First-principles data

Task: estimate the rSCAN result for Ta_{Nb} in a sheet of WNbS₂Te₂ (25% Ta).
Answer: density of states within about 0.4 eV of the Fermi energy 0.546 states/eV per atom

Task: estimate the DFT-PBE result for FeTi2O4 (space group Fd-3m) (remark: doubtful).
Answer: density of states within about 0.4 eV of the Fermi energy 0.725 states/eV per atom, spin polarization around the Fermi energy -67.85 % and highest spin magnetic moment among all atomic sites 3.309 Bohr magnetons

Q: What does vdW-DF2 give for Hg substituting for Cu in CaCuP (space group P63/mmc) (1 in 8)?
A: The density of states within about 0.4 eV of the Fermi energy is 0.285 states/eV per atom.

Q: What does PBE+rVV10L give for Sr2HfRuO6 (space group I4/m)?
A: The density of states within about 0.4 eV of the Fermi energy is 0.289 states/eV per atom, the spin polarization around the Fermi energy is -72.26 % and the highest spin magnetic moment among all atomic sites is 1.399 Bohr magnetons.